crystal & space group & functional & ΔHf [eV/atom] \\
\hline
SrNaSb & P-62m, No. 189 & r²SCAN & -1.03 \\
Ta2ScC3 & P-3m1, No. 164 & r²SCAN & -0.81 \\
Mo5Zn2Mg2N9 & R3m, No. 160 & PBEsol & -0.71 \\
InTiO(PO4) & Pna21 & r²SCAN+rVV10 & -2.55 \\